Crystal  Space group  Case  Theory  Néel temperature in the mean-field approximation from a fit to HSE06 energies of magnetic configurations [K]  Curie–Weiss temperature Θ_CW from a spin-model fit to HSE06 energies of magnetic orders [K]  HSE06 spin-wave bandwidth from exchange constants fitted to magnetic orderings [meV]  Spin-wave velocity (HSE06, total-energy mapping) [km s⁻¹]
CoPt3O6  Cmmm  transition: Néel  HSE06 fit to orders  6  -3  1  0.6